Computed values

| crystal | space group | system | functional | result |
|---|---|---|---|---|
| praseodymium indium arsenide (Pr5InAs4) | Cmcm | (101) facet | RPBE | RPBE adsorption energy of H -0.27 eV |
| CuGdNaGe24Si32P5 | P1 | - | r²SCAN | E_form 0.01 eV per atom |
| Zr15C13O4 | P-3m1 | - | r²SCAN | shear elastic modulus 98 GPa; Young's modulus 233 GPa |
| sodium iridium oxide (Na9Ir8O24) | R-3 | - | r²SCAN | largest atomic magnetic moment 0.72 μ_B; saturation magnetisation μ_0M_s 0.07 T; energy gain of the FM state over the most stable alternative spin configuration -11 meV per magnetic atom |